Computed values

With WC, we obtain for a L10 AuCu(101) slab (6.6 Å thick) a WF of 5.14 eV.
Calculations on a (10-10) slab of V<sub>2</sub>GaC (vanadium gallium carbide) [P6<sub>3</sub>/mmc, hexagonal] (12.6 Å thick) with HSE06 yield a WF of 3.78 eV.
Calculations on a (10-10) slab of La<sub>3</sub>RhAl<sub>3</sub>Ge<sub>2</sub> (lanthanum rhodium aluminum germanide) [P-62m, hexagonal] (6.2 Å thick) with PBEsol yield a WF of 3.02 eV.
With HSE06, we obtain for a (0001) film of intermetallic ScZr<sub>3</sub>In<sub>3</sub> (film thickness ~12 Å, plane indexed on the ordered lattice, Al replacing the outermost In atoms) (remark: doubtful: this k-mesh is coarse for a metal) a WF of 3.86 eV.
Calculations on an intermetallic LaZn<sub>2</sub>GaAl(010) slab [Imm2, orthorhombic] (10.5 Å thick) with PBEsol yield a WF of 3.87 eV.
With r2SCAN, we obtain for an intermetallic Ti<sub>2</sub>NiZn<sub>5</sub>(100) slab [I4/mmm, tetragonal] (7.7 Å thick) (remark: doubtful) a WF of 4.04 eV.
With HSE06, we obtain for a (111) slab of Hf<sub>6</sub>Al<sub>2</sub>N (hafnium aluminum nitride) [Fm-3m, cubic] (10.0 Å thick) a WF of 4.20 eV.
With r2SCAN, we obtain for an intermetallic Zr<sub>6</sub>NbRh<sub>5</sub>(001) slab [Immm, orthorhombic] (20.6 Å thick) a WF of 4.03 eV.